{"formula": "p(2×2) asymmetric-dimer reconstruction of clean Si(100)", "case": "surface Si atom (bonded to 3 Si, and to C of the adsorbate; 0.4 Å below the adsorbate-free surface's top heavy atom; one of 4 alike) beside intact adsorbed hexafluorobutadiene, areal coverage of 0.85 per square nanometer", "xc": "r2SCAN on r2SCAN+rVV10 geometries", "ground-state Bader charge of Si [e]": 0.51, "final-state Bader charge of Si, including the core-hole charge [e]": -0.82, "max–min spread in initial-state Si 2p3/2 chemical shifts among like atoms [eV]": 0.24}